Calculated properties

Crystal	Symmetry	Case	Functional	Remark	Result
Y(OH)⁺ → Y⁺ + OH (gas phase)	-	-	ωB97M-V//ωB97X-D3(BJ)	not checked against measurements; a ground state's spin is unsure; spin-contaminated	dissociation energy at 0 K 5.56 eV
monoclinic hafnium(IV) oxide	-	point defect La_Hf, charge +2, spin 3/2, about C1 symmetry, nucleus: Hf with 7 O at 2.05 to 2.18 Å, 7.05 Å from the atom with the most spin	HSE06	a lower, rearranged state exists; the isotropic part lacks core polarization	¹⁷⁷Hf A-tensor eigenvalue of smallest magnitude -8.04 MHz; ¹⁷⁷Hf principal hyperfine coupling constant (middle by magnitude) -8.71 MHz; hafnium-177 hyperfine interaction tensor eigenvalue farthest from zero -8.87 MHz
[Ni(H2O)6]²⁺ + C6H8N3O2⁻ = [Ni(C6H8N3O2)(H2O)3]⁺ + 3 H2O (aqueous)	-	ligand, in any protonation state: L-histidinate	LC-ωPBE-D3(BJ)/SMD//B3LYP-D4 with no outer waters	the same calculation in ωB97M-V/SMD missed its lab check; the method's mean absolute error on like measurements is 8.8 log units	lg K for complex formation at 25 °C 25.5
Si27C18O45H54 model of organosilicate glass (SiCOH) with a methyl-to-silicon ratio of 2:3	-	reaction Si-CH3 + NH3 → Si-NH2 + CH4 of one molecule with one Si-CH3 bond, once the molecule has reacted with one 1.84 Å bond taken as typical, where the attacked silicon was bonded to 3 O and 1 C and the departing carbon to 3 H and 1 Si, making angles of 109°, 111° and 113° with the bond	r2SCAN+rVV10	the glass is a bond-switching model	Bader charge on Si at the site of attack 3.23 e; partial charge (Bader) on the molecule's N -1.62 e
hexagonal lanthanum sesquioxide	P-3m1, #164	point defect Cr_La, lowest formation energy configuration for each q	HSE06	the supercell may bias an open shell's anisotropy; not checked against measurements	strain derivative of the defect formation energy, dE_f/dε, for biaxial tension in the (001) plane, q = -1, EF at the VBM -65 meV/%; strain derivative of the defect formation energy for uniaxial stress along [100] (tensile strain positive), charge state -1, EF at the VBM, minimum over defect orientations -59 meV/%; max. dE_f/dε over orientations (uniaxial stress ∥ [100], tensile ε > 0, q = -1, EF = E_VBM) 13 meV/%
SrTiO3 (perovskite, 8 f.u. cell, 1 C in place of Ti)	-	unstressed P1 phase	LDA	not checked against measurements	theoretical Eg 2.10 eV
ion-pair production in the gas phase (e + CF3OO → CF3⁺ + O2⁻ + e)	-	parent molecule: trifluoromethylperoxyl radical	PBE0-D3(BJ)//ωB97X-D3(BJ)	not checked against measurements	minimum energy thermochemically required for the reaction at 0 K 10.34 eV
sinoite (disilicon dinitride oxide)	-	B_Si-v_N complex, charge 0, C1 symmetry, local vibrational mode: the 2nd highest of 2, mostly of atoms other than the defect's B, in a phonon gap	r2SCAN	its lab check passed, but had no case like this; may lie within the host's longitudinal optical band	harmonic vibrational frequency shift on substituting ¹⁰B for the defect's ¹¹B 3.3 cm^-1
initial complex formed between Co(CO)2(NO) and HCl in the gas phase before the oxidative-addition step that yields CoHCl(CO)2(NO)	-	S = 0	r2SCAN-D4//ωB97X-D3(BJ)	not checked against measurements; spin-contaminated	enthalpy relative to the separated reactants at 298 K 31.0 kJ/mol
α-cristobalite SiO2(101) with 4.9 single silanols per nm²	-	reaction O-AlMeCl* + NH3 → O-AlCl(NH2)* + CH4 (co-reactant's ligand exchange; following O-H* + AlMe2Cl → O-AlMeCl* + CH4; the grafted Al is bonded to one O and one OH of the surface), 1.63 nm² cell	r2SCAN+rVV10	the saddle covers only part of the step	d(Al–N) at the TS (bond formed) 1.92 angstrom; d(H–O) at the TS (bond formed) 1.74 angstrom; d(H–C) at the TS (bond formed) 1.26 angstrom; R(N-H) in the transition-state geometry, bond broken 1.05 angstrom; R(O-H) in the transition-state geometry, bond broken 1.42 angstrom; R(Al-C) in the transition-state geometry, bond broken 2.06 angstrom
gaseous PtO(OH)⁻	-	triplet, anion of: hydroxooxoplatinum	ωB97X-D3(BJ)	-	shortest distance from the central platinum atom to a ligand oxygen atom 1.773 angstrom; max. central atom-ligand distance d(Pt-O) 1.971 angstrom; angle O-Pt-O 180 deg
the gas-phase dissociation TiClBr3 → TiClBr2 + Br	-	-	ωB97M-V//ωB97X-D3(BJ)	not checked against measurements; unsure, as CCSD(T) disagrees	ΔE_diss(0 K) 2.84 eV